Simulation summary

When the etch step (*O)2(*SiCl)SiCl + HCl(g) → (*O)(*SiCl)SiCl2 + *OH (HCl breaking the Si-O back bond; O inserted in two of its back bonds) on Cl-Si(100) surface (2×1, 1 Cl on each dimer atom) (lateral cell size: 1.18 nm²) is calculated with transition-state theory on HSE06-D3(BJ)//r²SCAN+rVV10 with a ωB97M-V cluster correction (remark: r2SCAN+rVV10 missed its lab check on barriers), the log₁₀[r(1 Torr, 25 °C)/s⁻¹] for reaction from the gas phase (r per free site) is -22.2, the log₁₀[r(1 Torr, 250 °C)/s⁻¹] for reaction from the gas phase (r per free site) is -11.6, the log₁₀[r(1 Torr, 600 °C)/s⁻¹] for reaction from the gas phase (r per free site) is -5.8, the log10(k/s⁻¹) for barrier crossing from the adsorbed state at 25 °C is -16.5 and the log10(k/s⁻¹) for barrier crossing from the adsorbed state at 250 °C is -5.0. When the reaction O-SiMe2(NMe2)* + H → O-SiMe(NMe2)* + CH4 (ligand's removal by a hydrogen atom; following O-H* + SiMe2(NMe2)2 → O-SiMe2(NMe2)* + HNMe2; the grafted Si is bonded to one O of the surface) on α-cristobalite SiO2(101) with 4.9 single silanols per nm² (1.63 nm² cell) is calculated with transition-state theory on rev-vdW-DF2//r²SCAN+rVV10 (remark: not checked against measurements), the log10 of the gas-surface reaction rate in s⁻¹ per free site at a reactant gas pressure of 1 Torr and 100 °C is -7.8, the log10 of the gas-surface reaction rate in s⁻¹ per free site at a reactant gas pressure of 1 Torr and 200 °C is -5.0, the log10 of the gas-surface reaction rate in s⁻¹ per free site at a reactant gas pressure of 1 Torr and 300 °C is -3.2 and the log10 of the gas-surface reaction rate in s⁻¹ per free site at a reactant gas pressure of 1 Torr and 400 °C is -2.0.